First-principles data

an N vacancy with added F near the interface of Al2O3 on GaN(0001), 1.5 Å into the GaN from interface 1, the Ga face, (0001), of GaN against Al2O3 by HISS (remark: one site in one model; a metastable level in HSE06; the same calculation in HSE06 missed its lab check) -> thermodynamic charge transition level ε(+2/+1) referenced to the GaN valence band maximum 3.09 eV, thermodynamic charge transition level ε(+1/0) referenced to the GaN valence band maximum 2.25 eV
an N dangling bond (backed by three Ga) near the interface of SiO2 on the polar faces of GaN, 1.1 Å into the GaN from interface 2, the N face, (000-1), of GaN against SiO2 by TASK (remark: one site in one model; the same calculation in HSE06 failed its lab check on Si and SiC) -> thermodynamic charge transition level ε(0/-1) referenced to the GaN valence band maximum 1.30 eV